Simulation summary

DFT-r2SCAN run on alpha-quartz SiO2, selenium substituting for oxygen (SeO), net spin 2 μB at charge +2 and 1 μB at charge +1, in a metastable form at charge +1 (remark: the spin is unsure; the carrier changes its orbital on the way; such barriers missed their lab check, and real ones can be far lower) finished: classical capture barrier from the configuration-coordinate curves (hole capture at charge +1) = 0.01 eV, Marcus capture barrier (hole capture at charge +1) = 0.01 eV
HISS run on monoclinic ZrO2, rhodium substituting for zirconium (RhZr), net spin 1 μB at charge -4 and 0 μB at charge -5, in a metastable form at charge -4 (remark: one charge is never the lowest (negative U); it has rearranged away from the named sites; a lower electronic state was found; one vibration describes it poorly; such barriers missed their lab check, and real ones can be far lower) finished: classical capture barrier from the configuration-coordinate curves (electron capture at charge -4) = 0.17 eV, Marcus capture barrier (electron capture at charge -4) = 0.08 eV
DFT-HSE06 run on c-Si, copper at a substitutional site (CuSi), net spin 1 μB at charge 0 and 0 μB at charge -1 (remark: the spin is unsure; a lower electronic state was found; the carrier changes its orbital on the way; from an extrapolated curve; such barriers missed their lab check, and real ones can be far lower) finished: classical capture barrier from the configuration-coordinate curves (electron capture at charge 0) = 0.32 eV, classical capture barrier from the configuration-coordinate curves (hole capture at charge -1) = 0.34 eV
DFT-r2SCAN run on ZnGaInO4 (space group #10), gallium self-interstitial (Ga_i), with its cations ordered, net spin 0 μB at charge +3 and 1 μB at charge +2, in a metastable form at charge +3 (remark: the same atoms are lower as another defect; one charge is never the lowest (negative U); from an extrapolated curve; such barriers missed their lab check, and real ones can be far lower) finished: classical capture barrier from the configuration-coordinate curves (electron capture at charge +3) = 0.09 eV, Marcus capture barrier (electron capture at charge +3) = 0.10 eV, Marcus capture barrier (hole capture at charge +2) = 0.21 eV
DFT-r2SCAN run on m-HfO2, copper substituting for hafnium (CuHf), net spin 1 μB at charge -2 and 0 μB at charge -3 (remark: such barriers missed their lab check, and real ones can be far lower) finished: classical capture barrier from the configuration-coordinate curves (electron capture at charge -2) = 0.01 eV, Marcus capture barrier (electron capture at charge -2) = 0.00 eV
HISS run on 4H-SiC (space group P63mc), vacancy of C next to a vacancy of Si, on the hexagonal site of C and the quasi-cubic site of Si, net spin 0 μB at charge -2 and 1 μB at charge -3 (remark: such barriers missed their lab check, and real ones can be far lower) finished: classical capture barrier from the configuration-coordinate curves (electron capture at charge -2) = 0.03 eV, Marcus capture barrier (electron capture at charge -2) = 0.03 eV
HISS run on α-GaN, fluorine substituting for nitrogen (FN), net spin 0 μB at charge +2 and 1 μB at charge +1 (remark: one charge is never the lowest (negative U); one vibration describes it poorly; from an extrapolated curve; such barriers missed their lab check, and real ones can be far lower) finished: classical capture barrier from the configuration-coordinate curves (electron capture at charge +2) = 0.06 eV, Marcus capture barrier (electron capture at charge +2) = 0.07 eV, Marcus capture barrier (hole capture at charge +1) = 0.88 eV
DFT-r2SCAN run on beta-Si3N4, manganese substituting for silicon (MnSi), net spin 3 μB at charge 0 and 4 μB at charge -1 (remark: from an extrapolated curve; such barriers missed their lab check, and real ones can be far lower) finished: classical capture barrier from the configuration-coordinate curves (hole capture at charge -1) = 0.18 eV